r2SCAN with semicore states gives amorphous In-Ga-Zn-O (In:Ga:Zn = 3:1:1) (defect-free) (remark: such values missed their lab check; a learned potential made the glass) a mean size of the quadrupole coupling C_Q of ⁶⁷Zn (highest of 8 quenched samples) of 26.1 MHz, a scatter (1σ) of the mean size of the quadrupole coupling C_Q of ⁶⁷Zn (over 8 quenched samples) of 2.2 MHz, a mean size of the quadrupole coupling C_Q of ⁷¹Ga (mean over 8 quenched samples) of 18.4 MHz, a mean size of the quadrupole coupling C_Q of ⁷¹Ga (lowest of 8 quenched samples) of 16.8 MHz, a mean size of the quadrupole coupling C_Q of ⁷¹Ga (highest of 8 quenched samples) of 21.7 MHz and a scatter (1σ) of the mean size of the quadrupole coupling C_Q of ⁷¹Ga (over 8 quenched samples) of 1.7 MHz. HSE06 on r2SCAN geometries gives the 12 Zn atoms in amorphous In-Ga-Zn-O (In:Ga:Zn = 3:2:1) (quenched structure 8, no defects) (remark: such values missed their lab check; a learned potential made the glass) a mean size of the quadrupole coupling C_Q of ⁶⁷Zn (over all) of 20.8 MHz, a mean size of the quadrupole coupling C_Q of ⁶⁷Zn (over the 8 bonded to 4 O) of 22.6 MHz and a mean size of the quadrupole coupling C_Q of ⁶⁷Zn (over the 4 bonded to 5 O) of 17.2 MHz. r2SCAN meta-GGA gives the 18 Zn atoms in amorphous In-Ga-Zn-O (In:Ga:Zn = 1:2:1) (quenched structure 5, no defects) (remark: such values missed their lab check; a learned potential made the glass) a mean size of the quadrupole coupling C_Q of ⁶⁷Zn (over all) of 17.9 MHz, a mean size of the quadrupole coupling C_Q of ⁶⁷Zn (over the 13 bonded to 4 O) of 18.8 MHz and a mean size of the quadrupole coupling C_Q of ⁶⁷Zn (over the 5 bonded to 5 O) of 15.4 MHz. LAK on r2SCAN geometries gives amorphous InGaZnO4 cooled from the melt at 3 K/ps (defect-free) (remark: such values missed their lab check; a learned potential made the glass) a mean size of the quadrupole coupling C_Q of ⁶⁷Zn (highest of 8 quenched samples) of 24.5 MHz, a scatter (1σ) of the mean size of the quadrupole coupling C_Q of ⁶⁷Zn (over 8 quenched samples) of 1.1 MHz, a mean size of the quadrupole coupling C_Q of ⁷¹Ga (mean over 8 quenched samples) of 15.9 MHz, a mean size of the quadrupole coupling C_Q of ⁷¹Ga (lowest of 8 quenched samples) of 14.6 MHz, a mean size of the quadrupole coupling C_Q of ⁷¹Ga (highest of 8 quenched samples) of 17.6 MHz and a scatter (1σ) of the mean size of the quadrupole coupling C_Q of ⁷¹Ga (over 8 quenched samples) of 0.9 MHz.